Computed values

formula & case & method & result \\
\hline
gaseous ScF2 & - & PBE0-D3(BJ) & Sc-F distance (centre to ligand) 1.822 Å; intrinsic atomic orbital charge on the central Sc 1.07 e; Bader charge on the central Sc 1.49 e \\
gaseous ScF2⁺ & singlet, cation of: scandium difluoride & ωB97X-D3(BJ) & Sc-F distance (center to ligand) 1.763 Å; F-Sc-F angle 116 degrees \\